Computed values

## Rb3Li3Zn2CdS6 (F222, no. 22)
DFT (PBEsol) results
E_mix (ref. RbLiCdS2 and RbLiZnS2, both I-4m2): -2.023 meV per atom
hole effective mass (harmonic mean over directions): 0.889 m_e